First-principles data

Calculations on SnCuO$_2$ in No. 99 with PBE+D3(BJ) (remark: doubtful) yield a DOS within ~0.4 eV of E$_F$ of 0.424 states/eV per atom.